Computed values

Compound, Space group, Theory, Result
SrV(PO4)2, P-1, r²SCAN+U, site-resolved magnetic moment (V) 0.80 μB
Al6Cu6Ti, Immm, DFT-r2SCAN, average Ti Bader charge 1.17 e; average Cu Bader charge -1.25 e; average Al Bader charge 1.06 e
GaZn2, Pnma, DFT-r2SCAN, g(EF) 0.23 per eV per atom
Na2MnCO7P, P2_1/m, r²SCAN+U, O 2p orbital occupancy per atom 5.0; centroid of the occupied O 2p PDOS (E_VBM = 0) -3.75 eV
β-NbPd3, Pmmn, DFT-r2SCAN, unscreened plasma frequency 3.11 eV; rms band velocity at the Fermi level 3.79 ×10⁵ m/s; product of resistivity and mean free path 20.2 ×10⁻¹⁶ Ω m²; smallest intraband plasma frequency 1.77 eV; highest plasma frequency ωp in any direction 4.56 eV; ρλ product along the best axis 9.75 ×10⁻¹⁶ Ω m²
Al2PdLa, Cmcm, DFT-r2SCAN, real part of the dielectric constant at a wavelength of 633 nm -5.0; imaginary part of the dielectric constant at a wavelength of 633 nm 13
SnPdY, P-62m, DFT-r2SCAN, unscreened plasma frequency 3.02 eV; rms band velocity at the Fermi level 4.72 ×10⁵ m/s; product of resistivity and mean free path 26.1 ×10⁻¹⁶ Ω m²; smallest intraband plasma frequency 2.56 eV; highest plasma frequency ωp in any direction 3.77 eV; ρλ product along the best axis 16.3 ×10⁻¹⁶ Ω m²
AgRuZr2, P4/mmm, DFT-r2SCAN, orbital-resolved DOS at EF for Zr 4d (eV⁻¹ per Zr atom) 1.14; orbital-resolved DOS at EF for Ru 4d (eV⁻¹ per Ru atom) 0.41; orbital-resolved DOS at EF for Ag 4d (eV⁻¹ per Ag atom) 0.098